DFT results

| Formula | Symmetry | Case | Theory | Remark | Result |
|---|---|---|---|---|---|
| gaseous WF5(OH)⁻ | - | doublet, anion of: pentafluoro(hydroxo)tungsten | ωB97X-D3(BJ) | - | minimum W–F distance between central atom and ligand 1.876 Å; longest center-to-ligand W–F distance 1.939 Å; R_W–O 1.937 Å; smallest angle subtended at tungsten by two bonded fluorine atoms 87 °; largest F–W–F bond angle 178 °; narrowest F–W–O angle 87 ° |
| gas-phase reaction CH3CH(CH3)NH2 → CH3CHCH2 + NH3 | - | - | rev-vdW-DF2//PBE0-D3(BJ) | the same calculation in ωB97M-V missed its lab check on main-group barriers | Eyring activation enthalpy at 298 K (single step) 258.9 kJ mol⁻¹ |
| ZnSe | F-43m | Cl on Se's site at the intrinsic stacking fault on (111), charge +1 | PBEsol on r2SCAN geometries | not checked against measurements | dopant segregation energy at the site closest to the fault plane, taken from the side of the polar fault with the lower dopant energy, negative values meaning segregation is favored -0.009 eV; minimum segregation energy over sites near the planar fault, for the side of the polar fault on which the defect has the lower energy, negative if bound to the fault -0.012 eV |
| gas-phase reaction AlH(CH3)I → AlH(CH3) + I | - | - | a collision-limit estimate on r2SCAN-D4//PBE0-D3(BJ) with Lindemann falloff | not checked against measurements | log10 of an upper bound on the rate constant in s⁻¹ at 300 °C, in 100 Pa of N$_2$ -15.8 |
| amorphous indium-zinc oxide (1:3 In:Zn) | - | O atom (bonded to 1 In and 4 Zn; to 1 In and 3 Zn without the defect; 3.82 Å from the defect) at interstitial H (charge -1; as a hydroxyl; nearest metals Zn at 2.3 Å, Zn at 2.4 Å, Zn at 2.5 Å, Zn at 2.7 Å and Zn at 2.9 Å) | LAK on r2SCAN geometries | such values missed their lab check; a learned potential made the glass; it may ionize in a larger cell; metals trap two of the electrons, and in HSE06 such forms are almost never as stable as charge +1; includes a lasting rearrangement of the glass | ¹⁷O C_Q -3.01 MHz |
| ZrO2 | P42/nmc | interstitial Ar | HSE | a lower state may be missing; the carriers may be the host's own; this method missed its lab check on levels | FWHM at 300 K of the luminescence from hole capture by a centre of charge -1 0.46 eV |
| α-N$_4$Si$_3$ | P31c, #159 | B$_\text{i}$ defect, in the growth that favours it most, with chemical potentials relative to the elements of -0.52 eV for B | r2SCAN with HSE06 band edges | a lower state may be missing; the guest may have taken a host atom's site; not checked against measurements | formation energy E$_f$ of the defect with charge +1 for a Fermi level at the top of the valence band 2.82 eV; energy of defect formation with the Fermi level at the gap centre 5.89 eV |
| gaseous ZnEt(NMe2) | - | name: (dimethylamido)(ethyl)zinc | CCSD(T)//ωB97X-D3(BJ) | not checked against measurements; a structure keeps a stray imaginary mode | adiabatic ionization energy (AIE) 7.37 eV |
| low-density amorphous structure of InGaZnO$_4$ at 5.53 grams per cubic centimetre | - | In atom (bonded to 5 O; 2.58 Å from the defect) at interstitial H (charge +1; as a hydroxyl; nearest metals In at 2.6 Å, In at 2.6 Å, In at 2.7 Å, Ga at 2.8 Å and Ga at 2.8 Å) | LAK on r2SCAN geometries | such values missed their lab check, which had only other elements; a learned potential made the glass; includes a lasting rearrangement of the glass | indium-115 quadrupolar coupling C_Q 318 MHz |
| HF$_2$⁻-mediated cleavage of the Si-O bond of Si(OH)$_2$F-OH in water | - | 3 further explicit waters, etchant at 1 mol/L, associative path | PBE0-D3(BJ)/SMD//B3LYP-D4 | this method missed its lab check | Gibbs energy of activation at 25 °C taken as the largest increase from the reactants or any preceding minimum 32.9 kJ mol⁻¹; decadic logarithm of the Eyring–Polanyi rate per bond in s⁻¹ at 25 °C with etchant at 1 mol dm⁻³ 7.0 |
| dissociative attachment of a free electron to an isolated CuH molecule producing Cu and H⁻ | - | - | B2GP-PLYP-D3(BJ)//ωB97X-D3(BJ) | not checked against measurements | thermodynamic energy threshold E$_{thr}$ at 0 K 2.08 eV |
| isolated neutral C–Mo atom pair | - | lowest electronic state found, relative to the separate atoms | scalar-relativistic ωB97M-V | not checked against measurements | pair potential V(r) at r = 0.4 Å 1001.6 eV; pair potential V(r) at r = 0.45 Å 724.0 eV; pair potential V(r) at r = 0.5 Å 536.7 eV; pair potential V(r) at r = 0.6 Å 308.9 eV; pair potential V(r) at r = 0.7 Å 179.8 eV; pair potential V(r) at r = 0.8 Å 104.0 eV |
| isolated neutral Sc–La atom pair | - | lowest electronic state found, classical scattering by the repulsive part of the potential, by centre-of-mass energy | scalar-relativistic MP2 | not checked against measurements; less sure, as one determinant describes the pair poorly | momentum-transport cross section for collisions at 100 eV 4.72 Å²; momentum-transport cross section for collisions at 300 eV 2.87 Å²; momentum-transport cross section for collisions at 1000 eV 1.47 Å²; momentum-transport cross section for collisions at 3000 eV 0.755 Å² |
| SiHMe3 adsorbed on TiN(111), with a full layer of NH in the places of the next N | - | coverage 1.08 per nm², intact | r2SCAN+rVV10 | not checked against measurements; an idealized termination | E$_{ads}$ (negative for stable adsorption) -0.45 eV |
| BH$_3$* + F* -> BH$_2$* + HF* on Rh (111) | - | - | r2SCAN+rVV10//rev-vdW-DF2 | not checked against measurements; the slab's lower magnetic state isn't used | reaction energy at infinite separation of the adsorbed species 0.35 eV |
| the gas-phase dissociation WH2⁻ → WH⁻ + H | - | - | ωB97M-V//ωB97X-D3(BJ) | not checked against measurements | fragmentation energy at 0 K 2.66 eV |
| bare α-Al2O3(0001) | - | ordered monolayer of the carboxylic acid C9H18O2 (R-COOH → RCOO* + H*, R = octyl, H* on a surface anion), 3.41 molecules per nm², 2 per cell | BEEF-vdW on rev-vdW-DF2 geometries | not checked against measurements | SAM formation energy per molecule vs the unfunctionalized surface and gas-phase precursor (negative if exothermic) -2.69 eV |
| clean Ru(0001) | - | reaction SiMe2(NMe2)2 → SiMe2(NMe2)* + NMe2* (SiMe2(NMe2)2 = bis(dimethylamino)dimethylsilane), 1.01 nm² cell | r2SCAN+rVV10 | - | atoms-in-molecules (AIM) charge of the reacting Ru atom at the transition state -0.14 e; atoms-in-molecules (AIM) charge of the reacting Si atom at the transition state 2.49 e; atoms-in-molecules (AIM) charge of the reacting N atom at the transition state -1.22 e |
| wurtzite Al$_{0.67}$Sc$_{0.33}$N with 8.33% Gd on the cation sublattice | - | stress-free, one quasi-random Al28Sc16Gd4N48 cell, uniform polarization reversal through the layered hexagonal structure | r2SCAN+rVV10 | not checked against measurements | activation barrier for ferroelectric switching 106.2 meV per formula unit; energy offset of the reversed-polarization state from the starting state, without dopant migration 5.1 meV per formula unit |
| NaCl-type GaN with 16.7% Zn and 8.33% Nb substitution on the cation sublattice | - | stress-free, one quasi-random Ga36Zn8Nb4N48 cell | r2SCAN+rVV10 | - | Q$_{Bader}$(Ga), mean 1.74 e; Q$_{Bader}$(Nb), mean 2.47 e; Q$_{Bader}$(Zn), mean 1.20 e; Q$_{Bader}$(N), mean -1.71 e |
| clean Cu(111) | - | surface Cu atom (bonded to 9 Cu, and to In of the adsorbate; level with the adsorbate-free surface's top heavy atom; one of 3 alike) beside reacted InCl3 (split into ClIn (on Cu) and 2 × Cl (on Cu)), coverage 1.14 per nm² | PBEsol ΔSCF on r2SCAN+rVV10 geometries | its lab check passed, but had no case like this; other products may be lower | binding energy E$_b$ of the copper 2p3/2 level with respect to the Fermi energy after calibration to one experimental line 932.89 eV; XPS chemical shift of Cu 2p3/2 from the substrate component 0.08 eV |
| V_O in amorphous In-Ga-O (In:Ga = 3:1 at. ratio) | - | 180-atom sample no. 7 | r²SCAN | a learned potential made the glass; not checked against measurements | mean relative energy of all O-site configurations, each locally relaxed only, vs. the lowest-energy structure found, charge +2 1.81 eV; spread (standard deviation) of the site energies over all O sites in charge state +2, each locally relaxed 0.69 eV |
| Mo$_6$S$_8$Sb | R-3, #148 | r2SCAN structure | PBEsol + Boltzmann transport with a constant mean free path | the same calculation in r2SCAN missed its lab check; a component's sign depends on the scattering that is assumed; so anisotropic that a polycrystal's value can lie far from the mean | ordinary low-field Hall coefficient R$_H$ for B ∥ a at 295 K (negative for electrons) 5.66 ×10⁻¹⁰ m³/C; ordinary weak-field Hall coefficient at 295 K with the field along the c axis (negative for electron-like carriers) 10.3 ×10⁻¹⁰ m³/C; directionally averaged low-field Hall coefficient R$_0$ at T = 295 K 7.20 ×10⁻¹⁰ m³/C |
| the gas-phase dissociative electron attachment e⁻ + ZnH(SiMe3) → ZnH⁻ + SiMe3 | - | - | r2SCAN-D4//ωB97X-D3(BJ) | not checked against measurements | thermodynamic energy threshold E$_{thr}$ at 0 K 1.95 eV |
| isolated neutral Sb–Hf atom pair | - | lowest electronic state found, head-on collision, by centre-of-mass energy | scalar-relativistic Hartree-Fock | not checked against measurements; lacks spin-orbit coupling, which matters here | r$_{min}$(E = 1 eV) 2.278 Å; r$_{min}$(E = 3 eV) 2.102 Å; r$_{min}$(E = 10 eV) 1.856 Å; r$_{min}$(E = 30 eV) 1.577 Å; r$_{min}$(E = 100 eV) 1.259 Å |
| the reaction AlCl2* + CuI* → AlCl2I* + Cu* on Al-terminated θ-CuAl2(001) | - | - | optB88-vdW//rev-vdW-DF2 | this method puts whole depositions too far uphill; the surface itself rearranges | reaction energy at infinite separation of the adsorbed species 0.17 eV |
| a-In–Ga–Zn–O with cation ratio In:Ga:Zn = 1:2:1 | - | Ga atom (bonded to 5 O; 2.99 Å from the defect) at an O vacancy holding two H (charge 0; as two H on metals; the missing O was bonded to 1 Ga and 3 Zn; nearest metals Zn at 1.7 Å, Zn at 1.9 Å, Zn at 1.9 Å, Ga at 2.4 Å and In at 3.5 Å) | r²SCAN | not checked against measurements; a learned potential made the glass; includes a lasting rearrangement of the glass; with the core hole its sign may differ | ΔE$_B$(Ga 1s, initial state) with respect to the pristine-film Ga average -0.24 eV; Ga 1s binding energy shift in the initial-state approximation, relative to the same atom without the defect -0.21 eV |
| CH$_3$C* + O* -> CH$_2$C* + OH* on Co (0001) | - | - | optB88-vdW//rev-vdW-DF2 | the same calculation in rev-vdW-DF2 missed its lab check | ΔE‡ from the separately adsorbed reactants 1.39 eV |
| the aqueous cleavage of the Zn-O bond of Zn(OH)(H2O)2-OSn(OH)3 (a cluster model of an oxide of In, Ga, Zn or Sn, such as IGZO or ITO) by OH⁻ | - | 3 further explicit waters, etchant at 1 mol/L, hydrolysis | ωB97M-V/SMD//B3LYP-D4 | this method missed its lab check; the change with temperature is unreliable; the metal has fewer neighbors than in many solids, so may react far more easily than its film; the metal may hold too few waters; ωB97M-V's barriers on metals are below measured ones; forms with a further bridge, which can be much lower, were left out | Gibbs energy of activation at 80 °C taken as the largest increase from the reactants or any preceding minimum 60.8 kJ mol⁻¹; decadic logarithm of the Eyring–Polanyi rate per bond in s⁻¹ at 80 °C with etchant at 1 mol dm⁻³ 3.9 |
| L12 Rh$_3$V | - | (001) top surface, current in that plane and perpendicular to [100], single crystal with fully diffuse surfaces | r2SCAN + a Boltzmann size-effect model | not checked against measurements; its bulk resistivity comes from a calculation that missed its lab check | 295 K resistivity of a square nanowire, 5 nm × 5 nm cross-section 31.1 μΩ cm; 295 K resistivity of a square nanowire, 10 nm × 10 nm cross-section 20.5 μΩ cm; 295 K resistivity of a square nanowire, 20 nm × 20 nm cross-section 15.2 μΩ cm |
| substrate-free ultrathin film of anatase-type TiO$_2$ (parent space group I41/amd, (100) orientation, 8 cation layers) | - | 2×1 cell, with 10 H2O taken up on each face per 72 Å² cell | one-shot HSE06 on r2SCAN+rVV10 orbitals and geometries | not checked against measurements; some molecules are loosely bound and turn easily; sensitive to the arrangement of H | IP − IP_bare (each from the bulk valence band edge and averaged over both faces) -1.02 eV |
| gas-phase ion-pair formation e⁻ + Ga(NEt2)2 → Ga(NEt2)⁺ + NEt2⁻ + e⁻ | - | - | PBE0-D3(BJ)//ωB97X-D3(BJ) | not checked against measurements | thermodynamic energy threshold E$_{thr}$ at 0 K 7.50 eV |